{"formula": "NiGe2", "sg": "Cmce", "case": "+2.25% shear strain between [100] and [010]", "xc": "r2SCAN meta-GGA", "average distance from each atom to its closest neighbor [Å]": 2.473, "minimum first-shell distance around Ge [Å]": 2.470, "distance from Ge to its farthest first-shell neighbor [Å]": 3.062}
{"formula": "Al3B3N4As2", "sg": "P3m1", "case": "-1.5% biaxial strain in the (0001) plane, other dimensions held", "xc": "r²SCAN+rVV10", "average distance from each atom to its closest neighbor [Å]": 1.756, "minimum first-shell distance around As [Å]": 1.939, "distance from As to its farthest first-shell neighbor [Å]": 2.015}
{"formula": "HfZr3NbN5", "sg": "Imm2, No. 44", "case": "shear strain of +6.75% between the [001] and [010] directions", "xc": "r2SCAN meta-GGA", "average distance from each atom to its closest neighbor [Å]": 2.250, "minimum first-shell distance around Zr [Å]": 2.263, "distance from Zr to its farthest first-shell neighbor [Å]": 2.318}
{"formula": "TaSn2S3Se3", "sg": "P3m1", "case": "on the lattice of TaPt2S3Se3", "xc": "r²SCAN+D3(BJ)", "average distance from each atom to its closest neighbor [Å]": 2.550, "average distance from the Sn site to its 6 nearest neighbors [Å]": 2.578}
{"formula": "zinc oxide (ZnO)", "sg": "R3m, No. 160", "case": "constrained to the MgO lattice", "xc": "r2SCAN meta-GGA", "average distance from each atom to its closest neighbor [Å]": 1.972, "average distance from the Zn site to its 4 nearest neighbors [Å]": 1.972}
{"formula": "PaRu2In", "sg": "Fm-3m, No. 225", "case": "+1.6% (001) biaxial strain, out-of-plane dimension fixed", "xc": "GGA-PBEsol", "average distance from each atom to its closest neighbor [Å]": 2.889, "minimum first-shell distance around Pa [Å]": 2.889, "distance from Pa to its farthest first-shell neighbor [Å]": 2.889}
{"formula": "YSc2Se3", "sg": "P-3m1, No. 164", "case": "constrained to the YSc2S3 lattice", "xc": "r2SCAN meta-GGA", "average distance from each atom to its closest neighbor [Å]": 2.641, "average distance from the Se site to its 6 nearest neighbors [Å]": 2.663}
{"formula": "Ti3IrNi3Si5", "sg": "R3m, No. 160", "case": "+2% (0001) biaxial strain, out-of-plane dimension fixed", "xc": "r2SCAN meta-GGA", "average distance from each atom to its closest neighbor [Å]": 2.406, "minimum first-shell distance around Si [Å]": 2.349, "distance from Si to its farthest first-shell neighbor [Å]": 3.002}